Calculated properties

compound	symmetry	theory	result
zircon-type ScAsO4	I41/amd	the study of doping limits (r2SCAN, against HSE06's band edges)	E_C − E_F at the n-type doping limit 1.07 eV; E_pin(p-type) − E_VBM 1.39 eV
Na2SnSi3O9	P63/m	the study of doping limits (r2SCAN, against HSE06's band edges)	E_C − E_F at the n-type doping limit 1.36 eV
zinc carbodiimide	I-42d	the study of doping limits (r2SCAN, against HSE06's band edges)	E_C − E_F at the n-type doping limit 0.795 eV; E_pin(p-type) − E_VBM 1.35 eV
Cu2CdGeSeS3	Cm	the study of doping limits (r2SCAN, against HSE06's band edges)	E_C − E_F at the n-type doping limit 0.47 eV; E_pin(p-type) − E_VBM 0.23 eV